{"formula": "nickel iridium germanide (NiIrGe2)", "sg": "Pmc21", "case": "superlattice, 1/1 stacking", "xc": "LAK", "reflectivity at 589 nm [%]": 48.22, "refractive index at 589 nm": 3.439, "k at 589 nm": 2.620, "refractive index at 193 nm": 1.783, "k at 193 nm": 2.501}
{"formula": "In2SbAs", "sg": "P4/mmm", "case": "superlattice, 1/1 stacking", "xc": "vdW-DF-cx", "average volume per atom [A^3/atom]": 26}
{"formula": "ZrTiTa2V4Ge4", "sg": "Pmm2", "case": "superlattice, 2/2 stacking", "xc": "r2SCAN", "calculated E_g [eV]": 0.0}
{"formula": "magnesium cadmium scandium oxide (MgCdSc4O2)", "sg": "R-3m", "case": "superlattice, 2/2 stacking", "xc": "PBEsol", "E_f [eV per atom]": -1.6}
{"formula": "Ni4CuAu", "sg": "P-3m1", "case": "2 + 2 superlattice", "xc": "PBEsol", "magnetization M [μB/atom]": 0.3}
{"formula": "Y2BiO2", "sg": "I4/mmm", "xc": "mBEEF", "near-Fermi-level density of states (DOS, window half-width ≈ 0.4 eV) [states/eV per atom]": 0.116}
{"formula": "Na2Sr2ZnHgBi2", "sg": "P-4m2", "case": "superlattice, 2/2 stacking", "xc": "PET-MAD-S 1.6 (machine-learned potential)", "E_f [eV per atom]": -0.6}
{"formula": "intermetallic AuAl", "sg": "P21/m", "xc": "HSE06", "E_f [eV per atom]": -0.4, "observed": "AuAl (phase not stated): formation enthalpy -18.5 kcal/mol (298 K)"}
{"formula": "intermetallic Ta3Fe2", "sg": "I4/mmm", "xc": "r2SCAN", "magnetization M [μB/atom]": 0.7}
{"formula": "intermetallic TiRhCu4", "sg": "F-43m", "xc": "HISS", "calculated E_g [eV]": 0.0}
{"formula": "thallium antimonide (TlSb2)", "sg": "P6/mmm", "xc": "PBEsol", "average volume per atom [A^3/atom]": 28}
{"formula": "ScPtPdCd", "sg": "I-4m2", "xc": "MACE-MPA-0 (machine-learned potential)", "bulk modulus B_0 [GPa]": 126}